Simulation summary

When the transition state of the gas-phase insertion RhH(CO)4 + SiF2 → Rh(SiHF2)(CO)4 (singlet path) is calculated with ωB97X-D3(BJ), the imag. freq. (abs. value) is 340 cm^-1, the C···Si separation in the additional bonding contact between the reactants is 2.15 Å, the Mayer bond order of the extra carbon–silicon bond connecting the two reactant fragments is 0.65, the O···Si separation in the additional bonding contact between the reactants is 3.01 Å, the Mayer bond order of the extra oxygen–silicon bond connecting the two reactant fragments is 0.12 and the total Hirshfeld charge of the reactant 1 fragment is 0.06 e.